DFT results

Compound	Symmetry	Case	Theory	Remark	Result
ordered Ba0.5Sr0.5MgO4	C2	periodic 1/1 multilayer	r2SCAN meta-GGA	-	effective mass of electrons 1.53 m0
In2PdCuAu6	P3m1	periodic 2/2 multilayer	r2SCAN meta-GGA	-	N(E) within ~0.4 eV of E_F 0.343 states/eV per atom
Al2MgSe4	P-42m	-	PET-OMAD-S (machine-learned potential)	-	elastic stiffness constant C44 21.66 GPa; ν_H 0.294; aggregate compressional wave velocity V_P 4.183 km/s; polycrystalline transverse sound velocity 2.257 km/s; θ_D from elastic constants 257.4 K
Ga2ZnLaGe	I4mm	-	DFT (PBEsol)	-	N(E) within ~0.4 eV of E_F 0.377 states/eV per atom
TaAs	Pnma	-	DFT (PBEsol)	-	N(E) within ~0.4 eV of E_F 0.382 states/eV per atom
IrHfSi	Pnma	-	DFT (PBEsol)	-	N(E) within ~0.4 eV of E_F 0.505 states/eV per atom
Hf2Ge	I4/mcm	-	DFT (PBEsol)	-	volume 18.9 Å³ per atom
SrCaO2	P-3m1	3 + 3 superlattice	r2SCAN meta-GGA	-	bulk modulus B 104 GPa
GeAsSe	C2/m	-	TM	-	effective mass of electrons 0.14 m0
Sn2Au2Sr	P4/nmm	-	SCAN	doubtful: it includes the strain energy of another functional's geometry	formation energy per atom -0.72 eV per atom
AlSiSb	P3m1	-	PET-MAD-S 1.6 (machine-learned potential)	-	elastic stiffness constant C44 31.14 GPa; maximum zone-centre phonon frequency ω_max of the modelled cell 438.1 cm^-1; ν_H 0.264; empirically estimated Vickers hardness 5.157 GPa; aggregate compressional wave velocity V_P 5.342 km/s; polycrystalline transverse sound velocity 3.026 km/s
RuFeN4	P2/m	periodic 1/1 multilayer	mBEEF	-	N(E) within ~0.4 eV of E_F 0.473 states/eV per atom
ordered Pt3Al0.5Ga0.5	R-3m	periodic 2/2 multilayer	r2SCAN meta-GGA	-	volume 14.8 Å³ per atom
In2Se	R-3m	-	HSE06 hybrid DFT	-	formation energy per atom -0.32 eV per atom
ordered KAlSe0.5S1.5	Cm	-	r2SCAN meta-GGA	-	volume 21.3 Å³ per atom
V2Rh	C2/m	-	DFT-LDA	doubtful: it includes the strain energy of another functional's geometry	formation energy per atom -0.24 eV per atom